Computed values

Crystal & Case & Method & Remark & ε(+2/0) − E$_{VBM}$ (monolayer WS$_2$) [eV] \\
\hline
S_O near the a-HfO$_2$/monolayer WS$_2$ interface & 1.3 Å into the amorphous HfO2 from interface 1, at a site bonded to 3 Hf & HISS & one site in one model; includes a wider rearrangement of the stack; the same calculation in HSE06 missed its lab check & 0.76 \\